Crystal  System  Method  Remark  Result
the reaction Cu(P(CH3)3)(Cp)* → Cu(P(CH3)3)* + (Cp)* on Al-terminated θ-CuAl2(001) precovered with 3.3 (Cp) per nm²  1.83 nm² cell  harmonic transition-state theory on r2SCAN+rVV10//rev-vdW-DF2  the same calculation in rev-vdW-DF2 missed its lab check on clean surfaces' barriers; the barrier may be far too high, as the path may not begin at the reactant's lowest pose; the surface itself rearranges; the layer rearranges into a higher form than its reference, and a lower one may exist; the search may have missed a lower arrangement of the layer; may be too fast, as any rise to the separated fragments isn't counted  log10 k_f(200 °C) in s⁻¹ 7.6; log10 k_f(300 °C) in s⁻¹ 8.1; log10 k_f(400 °C) in s⁻¹ 8.5
reaction Zr(CH3O)(MeCp)2(CH3)* → Zr(CH3O)(MeCp)2* + CH3* on Si-terminated ZrSi2(021) (axes c < a < b)  -  harmonic transition-state theory on r2SCAN+rVV10//rev-vdW-DF2  the same calculation in rev-vdW-DF2 missed its lab check on barriers; only an estimate, as no saddle converged  log10 k_f(200 °C) in s⁻¹ 10.1; log10 k_f(300 °C) in s⁻¹ 10.7; log10 k_f(400 °C) in s⁻¹ 11.2; log₁₀(k_−1/s⁻¹), reverse step, per site with θ = 1 for each reacting adsorbate, T = 300 °C 1.2; log10 of the fraction of gas-phase collisions with the surface that lead to reaction at 300 °C 0.0